Computed values

r2SCAN+SOC gives the (010) surface of ordered W₀.₅Mo₀.₅GeSi in Amm2, orthorhombic (9.2 Å thin film) (remark: doubtful) a D(E) averaged from about 0.2 eV below to about 0.2 eV above E_F of 0.430 states/eV per atom.
GFN1-xTB (tight binding) gives Nb₂PtS₈Ti in P3m1, trigonal a D(E) averaged from about 0.4 eV below to about 0.4 eV above E_F of 0.920 states/eV per atom.